RPBE run on ZnO (P6_3mc), wurtzite phase, under uniaxial tensile stress in the [0001] direction (remark: not checked against measurements) finished: engineering strain at the peak of the tensile stress–strain curve = 12.5 %
DD-RSH-CAM run on beta-Ga2O3 (C2/m), interstitial arsenic (remark: a lower state may be missing; the host's gap may be too wide; this method missed its lab check) finished: transition level ε(+3/+1) measured from the VBM = 3.95 eV, transition level ε(+3/+1) measured down from the CBM = 1.79 eV, transition level ε(+1/−1) measured from the VBM = 4.47 eV, transition level ε(+1/−1) measured down from the CBM = 1.27 eV